DFT results

(11-21)-oriented B2 Mo1 Te4 surface [P-6m2] by r²SCAN+rVV10 => surface energy 0.84 J/m2
Er2HfS5 [C2/m], (131) surface by r²SCAN+rVV10 => surface energy 0.64 J/m2
(111)-oriented half-Heusler TaCoSn surface [F-43m], spin-restricted by r2SCAN meta-GGA (remark: may be polar) => surface energy 2.31 J/m2
(01-15)-oriented ordered RbBr0.5Cl2.5 surface [R-3m] by r²SCAN+rVV10 => surface energy 0.26 J/m2
SrPb4Se5 [I4/m], (112) surface by r²SCAN+rVV10 => surface energy 0.48 J/m2
RbAu2Ga [Pmna], (001) surface by r2SCAN meta-GGA => surface energy 0.25 J/m2
(132)-oriented C9 Ta5 Ti7 surface [Cm] by r2SCAN meta-GGA => surface energy 2.19 J/m2
BeGeN2 [P-4m2], (100) surface by r2SCAN meta-GGA => surface energy 2.57 J/m2
TaWAs2 [P-6m2], (20-23) surface by r²SCAN+rVV10 => surface energy 1.98 J/m2
(102)-oriented Pt2 Sc2 Sn1 Te1 surface [I-42d] by r2SCAN meta-GGA => surface energy 1.32 J/m2
(10-10)-oriented ordered HfSe0.25S0.75 surface [P-6m2] by r2SCAN meta-GGA => surface energy 1.62 J/m2
IrSiP [Pmn21], (100) surface by r2SCAN meta-GGA => surface energy 1.83 J/m2
(001)-oriented Ge1 O2 surface [C2/m] by r2SCAN meta-GGA => surface energy 1.06 J/m2
(311)-oriented Cu3 Ta1 Te4 surface [P-43m] by r²SCAN+rVV10 (remark: may be polar) => surface energy 0.72 J/m2
(001)-oriented Ba1 La3 O13 Sb1 Si3 surface [P21] by r2SCAN meta-GGA => surface energy 1.06 J/m2
(11-2)-oriented Hg1 K2 Sn1 Te6 Zn2 surface [C2/c] by r²SCAN+rVV10 => surface energy 0.33 J/m2
(20-1)-oriented Ba2 Sn1 surface [C2/m] by r2SCAN meta-GGA => surface energy 0.48 J/m2
(110)-oriented chalcopyrite MgSiN2 surface by r2SCAN meta-GGA => surface energy 2.26 J/m2
(11-21)-oriented O6 Te1 Y2 surface [P321] by r2SCAN meta-GGA => surface energy 1.22 J/m2
(221)-oriented Ac1 Sn3 surface [Pm-3m] by DFT-LDA => surface energy 0.74 J/m2
(10-10)-oriented Pb2 Pd3 Sb1 surface [P63/mmc] by r2SCAN meta-GGA => surface energy 0.74 J/m2
(12-1)-oriented S5 Sb3 Tl1 surface [P21/c] by r²SCAN+rVV10 => surface energy 0.30 J/m2
(111)-oriented B12 Na1 surface [Fm-3m] by r2SCAN meta-GGA => surface energy 1.50 J/m2
(100)-oriented As1 Na1 Sn1 Zn1 surface [P212121] by r2SCAN meta-GGA (remark: perhaps lowered by a distortion) => surface energy 0.54 J/m2